{"compound": "transition state for chlorine diffusion into Si-terminated tetragonal MoSi2(112)", "system": "1.2 Cl atoms/nm², between its most stable site on the surface and that up to 2.15 Å deep", "method": "rev-vdW-DF2", "remark": "the saddle leads to a state with a displaced host atom", "height of Cl relative to the top atomic plane of the clean surface [Å]": -2.03, "distance between Cl and the closest Mo atom [Å]": 2.31, "distance between Cl and the closest Si atom [Å]": 2.35, "Cl Bader charge [e]": -0.75}
{"compound": "subsurface interstitial Cl under the Al-terminated γ-TiAl(110) surface", "system": "indices of the four-atom cell, 1.5 Cl atoms/nm², most stable site up to 2.15 Å deep", "method": "rev-vdW-DF2", "remark": "metastable, as a structure with a displaced host atom lies lower", "height of Cl relative to the top atomic plane of the clean surface [Å]": -2.61, "distance between Cl and the closest Al atom [Å]": 2.20, "distance between Cl and the closest Ti atom [Å]": 2.33, "Cl Bader charge [e]": -1.29}
{"compound": "subsurface Cl interstitial in Ru(10-10)", "system": "1.4 Cl atoms/nm², most stable site 2.15 to 4.3 Å deep", "method": "rev-vdW-DF2", "remark": "metastable, as a structure with a displaced host atom lies over 1 eV lower", "height of Cl relative to the top atomic plane of the clean surface [Å]": -3.35, "distance between Cl and the closest Ru atom [Å]": 2.10, "Cl Bader charge [e]": -0.51}